At the MACE-MPA-0 (machine-learned potential) level, P2O2Te in I4/mmm shows a lowest optical phonon frequency at Γ (imaginary shown as negative) of -385.5 cm-1.